Task: estimate the DFT-PBEsol result for Sn2CGe in P63mc.
Answer: V/N 21.8 Å³ per atom

Q: What does DFT-PBEsol give for P incorporated on the S sublattice (P_S) (site 4 of 4) in Sn3TiS6Se2 in Cm (1-in-12 replacement)?
A: The calculated largest eigenvalue gap in the neighborhood of the Fermi level is 0.266 eV and the calculated gap between the highest occupied and lowest unoccupied levels is 0.000 eV.